{"compound": "hexagonal FeNbAs₂Cl₂", "space_group": "P6̄m2, No. 187", "system": "+2% biaxial strain in the (0001) plane", "method": "LDA", "magnetic moment per atom [μB per atom]": 0.1}
{"compound": "monoclinic Co-Au-Cu compound CoAu₂Cu", "space_group": "C2/m, No. 12", "system": "+2% biaxial strain in the (100) plane, other dimensions held", "method": "RPBE", "magnetic moment per atom [μB per atom]": 0.5}
{"compound": "tetragonal Co-Pt-Al compound CoPtAl₂", "space_group": "P4/mmm, No. 123", "system": "-1% biaxial strain in the (001) plane", "method": "r²SCAN", "magnetic moment per atom [μB per atom]": 0.2}
{"compound": "Ni3TeO6", "space_group": "R3", "system": "+2% biaxial strain in the (0001) plane, other dimensions held", "method": "GGA-PBEsol", "magnetic moment per atom [μB per atom]": 0.2}